## Sc at the Rh Σ11 (113) symmetric tilt GB with [1-10] tilt axis (fcc), segregation site: most compressed Rh, boundary area per solute atom = 0.84 nm²
r²SCAN results
remark: this method missed its lab check
segregation energy from a substitutional site in bulk Rh (negative if bound): 0.02 eV